First-principles data

| formula | case | functional | remark | result |
|---|---|---|---|---|
| hydroxylated (101) surface of α-cristobalite SiO2 with 4.9 single silanol groups nm⁻² | etch step (*CH2)(*O)2SiF + CH3F(g) → (*O)2SiF2 + *CH2(CH3) (CH3F breaking the Si-C back bond; CH2 in place of one of the site's O neighbours), 1.63 nm² surface cell | r²SCAN+rVV10 | not checked against measurements; the product probably lies well above its usual form | reaction energy (from the separated reactants to the product) -1.07 eV |
| CCHCHCC(a) → CHCC(a) + CHC(a) on the molybdenum (111) surface | - | optB88-vdW//rev-vdW-DF2 | not checked against measurements | reaction energy (each species adsorbed separately) -0.25 eV |
| surface step CH3C* ⟶ CH3* + C* on the silicon-terminated (112) facet of tetragonal MoSi2 | - | rev-vdW-DF2 | not checked against measurements; the surface itself rearranges | reaction energy (each species adsorbed separately) 0.51 eV |
| FSG (SiOF) with 7 at.% F (modeled as Si36F8O68) | reaction Si-F + NH3 → Si-NH2 + HF of one molecule with one Si-F bond, scissile bond 1.58 Å, one site picked for low product energy, Si reaction center bound to 1 F and 3 O, departing F bound to 1 Si | rev-vdW-DF2 on r²SCAN+rVV10 geometries | the same calculation in r2SCAN+rVV10 missed its lab check on reaction energies; the glass is a bond-switching model | reaction energy (from the free gas and the empty glass, with the by-product removed to the gas, negative if favourable) 0.64 eV |
| step AlCl(ad) + H(ad) → Al(ad) + HCl(ad) on the Al termination of Al3Ti(110) | - | optB88-vdW//rev-vdW-DF2 | this method puts whole depositions too far uphill | reaction energy (each species adsorbed separately) 1.64 eV |
| conversion of adsorbed Ru(CH2CHCHCH2) and adsorbed oxygen into adsorbed Ru(CH2CHCHCH) and adsorbed OH on Ru(0001) | - | optB88-vdW//rev-vdW-DF2 | this method puts whole depositions too far uphill | reaction energy (each species adsorbed separately) 0.47 eV |
| a-TiO2 with a surface OH coverage of 4.1 per nm² | reaction [C4H9S]* + MoO2Cl2 → Cl* + [C4H9S]MoO2Cl at a full inhibitor layer of butanethiol (bound by BuSH + OH* → C4H9S* + H2O; 2.7 per nm²), 1.46 nm² supercell | ωB97M-V//r²SCAN+rVV10 | not checked against measurements; in the adsorbed product the ligand only bridges to the surface; one patch of a glass that a learned potential made | reaction energy (from the separated reactants to the adsorbed products) -1.32 eV |
| reaction Si3H8* + Cl* → SiH3SiH2SiH2* + HCl* on Si-terminated tetragonal WSi2(112) | - | r²SCAN+rVV10//rev-vdW-DF2 | not checked against measurements | reaction energy (each species adsorbed separately) 0.61 eV |
| dissociation of adsorbed CpH into adsorbed Cp and H on Co/Si-terminated CoSi2(110) | - | r²SCAN+rVV10//rev-vdW-DF2 | not checked against measurements | reaction energy (each species adsorbed separately) 0.19 eV |
| SiH2F(ads) → SiHF(ads) + H(ads) on the Ir(211) surface | - | rev-vdW-DF2 | not checked against measurements; a pose with a barely broken bond is lower | reaction energy (each species adsorbed separately) -1.43 eV |
| W(110) with 0.9×10¹⁴ cm⁻² Cl adsorbed on the terrace | etch step *WO2 + *Cl → WO2Cl(g) (the W is an adatom, and takes Cl from the terrace), 1.13 nm² surface cell | r²SCAN+rVV10 | not checked against measurements; the open-shell product is less sure | reaction energy (to the separated products) 6.26 eV; desorption energy of the gaseous product 5.57 eV; desorption energy of the gaseous product (from its lowest adsorbed form found) 5.66 eV |
| the reaction BH2Cl* → BH2* + Cl* on Co(0001) | - | r²SCAN+rVV10//rev-vdW-DF2 | not checked against measurements | reaction energy (each species adsorbed separately) -0.27 eV |
| clean Cu(111) | reaction [C6H6N]* + Hf(MeCp)2Me(OMe) → Me* + [C6H6N]Hf(MeCp)2(OMe) (Hf(MeCp)2Me(OMe) = methoxo(methyl)bis(methylcyclopentadienyl)hafnium) at a full inhibitor layer of aniline (bound by aniline → C6H6N* + ½ H2; 5.4 per nm²), less one molecule per cell,, 1.48 nm² supercell | rev-vdW-DF2//r²SCAN+rVV10 | not checked against measurements; a surface atom is drawn up, over an unknown barrier; the separated products may be too high | reaction energy (from the separated reactants to the separated products) 1.51 eV |
| a-Al2O3 with a surface OH coverage of 7.2 per nm² | reaction [C2H3O2]* + Ru(tmm)(CO)3 → [C2H3O2]Ru(tmm)(CO)2* + CO (Ru(tmm)(CO)3 = tricarbonyl(trimethylenemethane)ruthenium) at a full inhibitor layer of acetic acid (bound by AcOH + OH* → C2H3O2* + H2O; 5.4 per nm²), less one molecule per cell,, 1.11 nm² supercell | ωB97M-V//r²SCAN+rVV10 | not checked against measurements; one patch of a glass that a learned potential made; the reference layer relaxed to a lower form; the slab has a lower form | reaction energy (from the separated reactants to the adsorbed products) 0.40 eV; reaction energy (from the separated reactants to the separated products) 0.63 eV |
| reaction Al(CH3CH(CH2)CH3)2(EtCp)* → Al(CH3CH(CH2)CH3)(EtCp)* + CH3CH(CH2)CH3* on Al/Ni-terminated NiAl(110) | - | r²SCAN+rVV10//rev-vdW-DF2 | this method puts whole depositions too far uphill | reaction energy (each species adsorbed separately) -0.43 eV |
| the reaction MoO(NH2)Cl3* + H* → MoO(NH2)Cl2* + HCl* on Mo/N-terminated β-Mo2N(001) | - | optB88-vdW//rev-vdW-DF2 | this method puts whole depositions too far uphill | reaction energy (each species adsorbed separately) 1.12 eV |
| a-Si3N4 slab terminated by NH2 (4.3 nm⁻²) and NH (4.3 nm⁻²) | reaction N-H* + MoO2Cl2 → N-MoO2Cl* + HCl at a full inhibitor layer of benzotriazole (bound by benzotriazole + NH2* → C6H4N3* + NH3; 3.4 per nm²), 1.16 nm² supercell | ωB97M-V//r²SCAN+rVV10 | not checked against measurements; its edge-sharing tetrahedra may be unusually reactive; one patch of a glass that a learned potential made; other bonds change too; the slab has a lower form | reaction energy (from the separated reactants to the separated products) 0.40 eV |
| the reaction CH* → C* + H* on N/Ti-terminated TiN(100) | - | rev-vdW-DF2 | not checked against measurements | reaction energy (each species adsorbed separately) 1.04 eV |
| the reaction N(CH3)2* → CH3NCH2* + H* on Ni/Si-terminated NiSi(111) | - | rev-vdW-DF2 | not checked against measurements | reaction energy (each species adsorbed separately) -0.59 eV |
| wz-CoO(0001) with 5.7 bridging OH nm⁻², as a model of the native oxide on cobalt | reaction O-H* + Ru(tmm)(CO)3 → O-Ru(CO)3(tmm·H)* (Ru(tmm)(CO)3 = tricarbonyl(trimethylenemethane)ruthenium) at a full inhibitor layer of acetic acid (bound by AcOH + OH* → C2H3O2* + H2O; 5.7 per nm²), less one molecule per cell,, 1.40 nm² supercell | r²SCAN+rVV10 | not checked against measurements; other bonds change too | reaction energy (from the separated reactants to the adsorbed products) -0.97 eV |
| a-BN (sp²) | reaction B-N + NH3 → B-NH2 + H-N of one molecule with one B-N bond, lowest-lying among such bonds considered | r²SCAN+rVV10 | this method missed its lab check on reaction energies; the glass is a bond-switching model | reaction energy (from the free gas and the empty glass, negative if favourable) -2.81 eV |
| the reaction CH3NCH2* → CH3NCH* + H* on Al-terminated γ-TiAl(110) | - | RPBE//rev-vdW-DF2 | not checked against measurements | reaction energy (each species adsorbed separately) -0.34 eV |
| AlH(acac)* decomposition to AlH* and acac* over Al/Sc-terminated Al3Sc(111) | acac: acetylacetonate | RPBE//rev-vdW-DF2 | this method puts whole depositions too far uphill | reaction energy (each species adsorbed separately) 0.56 eV |
| the reaction CHCCHCHC* → CCHCHC* + CH* on Ni(111) | - | r²SCAN+rVV10//rev-vdW-DF2 | not checked against measurements | reaction energy (each species adsorbed separately) 0.41 eV |